{"compound": "InSb-I", "method": "PBEsol", "bulk modulus B0 [GPa]": 43, "measured": "bulk modulus = 46.6 GPa (293 K)"}
{"compound": "BaSrTi2O6", "space_group": "Amm2", "method": "PBE", "average volume per atom [Å³ per atom]": 12.9}